A Ga antisite on the N site in hexagonal GaN (charge -1, spin 1/2, about Cs symmetry, nucleus: Ga with 4 N at 1.92 to 1.96 Å, 4.99 Å from the atom with the most spin, mean of 2 alike) was studied in DFT-HSE06 (remark: the isotropic part lacks core polarization), where its smallest-magnitude principal value of the ⁶⁹Ga hyperfine tensor equals 32.4 MHz, its gallium-69 hyperfine parameter along the principal axis of second-strongest coupling equals 33.0 MHz and its largest-magnitude principal value of the ⁶⁹Ga hyperfine tensor equals 41.1 MHz. Interstitial O in beta-Ga2O3 (space group C2/m) (charge -1, spin 1/2, about Ci symmetry, nucleus: Ga with 5 O at 1.86 to 2.00 Å, 2.0 Å from the atom with the most spin, mean of 2 alike) was studied in DFT-HSE06 (remark: this charge is never the stable one; the isotropic part lacks core polarization), where its smallest-magnitude principal value of the ⁶⁹Ga hyperfine tensor equals -78.9 MHz, its gallium-69 hyperfine parameter along the principal axis of second-strongest coupling equals -80.2 MHz and its largest-magnitude principal value of the ⁶⁹Ga hyperfine tensor equals -83.8 MHz. A Zn vacancy defect neighboring a H interstitial defect in InGaZnO4 (space group P2/m) (Ga and Zn ordered in rows, charge 0, spin 1/2, about C1 symmetry, nucleus: Ga with 5 O at 1.87 to 2.11 Å, 1.89 Å from the atom with the most spin) was studied in DFT-HSE06 (remark: this charge is never the stable one; the isotropic part lacks core polarization), where its smallest-magnitude principal value of the ⁶⁹Ga hyperfine tensor equals -92.3 MHz, its gallium-69 hyperfine parameter along the principal axis of second-strongest coupling equals -93.5 MHz and its largest-magnitude principal value of the ⁶⁹Ga hyperfine tensor equals -95.7 MHz.